Computed values

When the reaction SiH3(nBu) → SiH2(nBu)* + H* (with one of the surface's OH pulled off it and onto the Si in the product's settled form, so that the unit has no bond to the surface; SiH3(nBu) = butylsilane) on a-HfO2 (6.7 OH/nm²) (at a gas pressure of 10 Pa, in a 1.19 nm² simulation cell) is calculated with transition-state theory on optB88-vdW//r2SCAN+rVV10 (remark: r2SCAN+rVV10 missed its lab check on sticking probabilities; one patch of a glass that a learned potential made; with estimated vibrations), the log10 of the surface reaction rate constant relative to the adsorbed state, k in s⁻¹, T = 250 °C is 1.0. When bis(ethylcyclopentadienyl)ruthenium adsorbed on a full inhibitor layer of butanoic acid (bound by nPrCOOH → C4H7O2* + ½ H2; 6.1 per nm²) on bare Cu(111) (1.48 nm² cell, gas at 10 Pa) is calculated with transition-state theory on rev-vdW-DF2//r2SCAN+rVV10 (remark: not checked against measurements; with estimated vibrations), the common logarithm of the fraction of sites occupied by the intact molecule at equilibrium at 250 °C, disregarding reactions is -10.9. When tricarbonyl(trimethylenemethane)ruthenium adsorbed on bare Ta(110) (1.23 nm² cell, gas at 10 Pa) is calculated with transition-state theory on optB88-vdW//r2SCAN+rVV10 (remark: not checked against measurements; the adsorbed molecule has a nearly broken bond), the common logarithm of the fraction of sites occupied by the intact molecule at equilibrium at 250 °C, disregarding reactions is 0.0. When bis(ethylcyclopentadienyl)ruthenium adsorbed on a full inhibitor layer of 1-octanethiol (bound by OctSH → C8H17S* + ½ H2; 5.6 per nm²) on TiN(100) (clean surface) (at a gas pressure of 10 Pa, in a 1.78 nm² simulation cell) is calculated with transition-state theory on optB88-vdW//r2SCAN+rVV10 (remark: not checked against measurements; its electronic state is in doubt; with estimated vibrations), the common logarithm of the fraction of sites occupied by the intact molecule at equilibrium at 250 °C, disregarding reactions is -8.8.